DFT results

* 8H-silicon carbide, uniaxially strained by +1% along [1-100], zero transverse strain: Vashishta (force field) energy relative to the unstrained cell 1.283 meV/atom, uniaxial stress, positive in tension 3.928 GPa
* tetragonal ScInAl2N4 [I-4], uniaxial strain ∥ [001]: +2.4%: GGA-PBEsol energy relative to the unstrained cell 2.188 meV/atom, uniaxial stress, positive in tension 2.473 GPa
* rhombohedral Mo3IrO8 [R-3], (0001) biaxial strain, ε∥ = -2.4%, ε⊥ = 0: PET-OMat-S (machine-learned potential) energy relative to the unstrained cell 22.48 meV/atom, mean in-plane stress, positive in tension -15.24 GPa
* tetragonal CsAgF3 [I4/mcm], ε_biax = -3.6% in the (100) plane: PET-OMat-S (machine-learned potential) energy relative to the unstrained cell 12.20 meV/atom, mean in-plane stress, positive in tension -3.087 GPa